When the (100) surface of WPt2 [Cmcm] is calculated with r²SCAN, the surface energy per unit area is 2.78 J/m². When CsAlTe2 [C2/c] is calculated with r2SCAN+rVV10, the mean atomic volume is 40.2 A^3/atom. When Nb14IrAl6C7 [P6_3/m] is calculated with r²SCAN, the mean atomic volume is 14.6 A^3/atom. When TaGaAs [P4/nmm] is calculated with PBEsol, the density is 10.89 g cm⁻³, the formation energy with respect to competing phases is 45 meV atom⁻¹ and the D(E_F) is 0.38 per eV per atom. When La5Ti2O12 [C2/m] is calculated with r²SCAN, the mean atomic volume is 15.2 A^3/atom. When Zr2BS MAX phase is calculated with r²SCAN, the mean atomic volume is 16.5 A^3/atom. We ran r²SCAN on PrNiGe2(110) surface [Cmcm] (NSP calculation) and found that its electron work function is 3.09 eV. We ran r²SCAN on SrCaSiO4(001) surface [Pnma] and found that its surface energy per unit area is 1.16 J/m². When MgTa2O6 [P321] is calculated with r²SCAN, the E_form is -3.10 eV per atom. We ran HSE06 on Mg2Zn9GeF24 [C2/m] and found that its net magnetization is 0.00 μB per atom. We ran the study of doping limits (r2SCAN+rVV10, against HSE06's band edges) on As4P7 [C2/c] and found that its n-type doping limit below the CBM is 0.42 eV. We ran r2SCAN+rVV10 on Nd3AsTe3 [R3c] and found that its mean atomic volume is 29.4 A^3/atom.